Simulation summary

r²SCAN+rVV10 gives Ba3Ir (P6_3/mcm) an electric field gradient Vzz at Ba of 3.78 ×10²¹ V/m², an asymmetry parameter η of the Ba EFG tensor of 0.06, a modulus of the barium nuclear quadrupole coupling e²Qq/h of 21.6 MHz, a highest ν_NQR(Ba) of 10.8 MHz, an electric field gradient Vzz at Ir of -2.18 ×10²¹ V/m² and an asymmetry parameter η of the Ir EFG tensor of 0.00.